formula	system	method	remark	¹⁷O quadrupolar coupling constant C_Q [MHz]	quadrupolar asymmetry parameter ηQ
amorphous InGaZnO4 generated with a cooling rate of 3 K/ps	O atom (neighbours Ga at 1.84 Å (which has 4 O), In at 2.10 Å (6 O), In at 2.12 Å (5 O); 2.5 Å from the defect) at interstitial H (charge -1; as H on metal; nearest metals Zn at 1.8 Å, In at 2.0 Å, In at 2.4 Å, Ga at 2.7 Å and Ga at 2.7 Å)	LAK on r2SCAN geometries	such values missed their lab check; a learned potential made the glass; usually not the lowest form at this charge	3.33	0.50